Compound	Symmetry	System	Method	Remark	Nearest-neighbour Si–S distance, charge state -2 [angstrom]
2H-WS2	P63/mmc	interstitial Si	r2SCAN+rVV10	this charge state isn't settled	1.94